Simulation summary

When KHf2N3 [I4/mmm] is calculated with r2SCAN meta-GGA, the heat of formation is -1.61 eV/atom.
When Pt3Bi5Se [P31m] is calculated with r2SCAN+D4, the heat of formation is -0.27 eV/atom.
When La4Si4O5N6 [P213] is calculated with r2SCAN meta-GGA, the heat of formation is -2.39 eV/atom.
When Y7Sc4SbN12 [P3m1] is calculated with r2SCANh, the heat of formation is -1.75 eV/atom.
When Ag14In6Ga7RhO28 [P-3] is calculated with r2SCANh, the heat of formation is -1.26 eV/atom.
When UCu5 [F-43m] is calculated with r2SCAN meta-GGA, the heat of formation is 0.02 eV/atom.
We ran r2SCAN meta-GGA on Li3Ga3As4O12 [P21212] and found that its heat of formation is -1.77 eV/atom.
When CuGaHfS4 [P4122] is calculated with r2SCAN meta-GGA, the heat of formation is -1.09 eV/atom.